DFT results

1. HfCp(NMe2)3 adsorbed on amorphous SiO2 with 4.1 F per nm², undissociated, 0.69 molecules/nm²: r²SCAN+rVV10 (remark: not checked against measurements; one small patch, and a learned potential made the glass; the surface is metastable, as it has a lower form) adsorption energy (negative if bound) -1.14 eV